{"compound": "interstitially C-doped asymmetric Σ75 52.2° (3 -4 0)/(2 -11 10) GB of CsCl-type NiAl", "system": "ML-potential energy ranking 1 of 108 (1 = lowest energy), solute loading 0.81 atoms per nm²", "method": "RPBE", "remark": "not checked against measurements; may depend on the cell's size", "segregation energy from its most stable site in bulk NiAl (negative if bound) [eV]": -1.70}